| Formula | Space group | Theory | Remark | Energy of mixing from InGa2As2Sb and InGa2N2Sb in the Cm structure [meV/atom] |
|---|---|---|---|---|
| AsGa$_{4}$In$_{2}$N$_{3}$Sb$_{2}$ | P1 | optB86b-vdW | doubtful: it includes the strain energy of another functional's geometry | 20.54 |
| As$_{3}$Ga$_{4}$In$_{2}$NSb$_{2}$ | P1 | optB86b-vdW | doubtful: it includes the strain energy of another functional's geometry | 12.16 |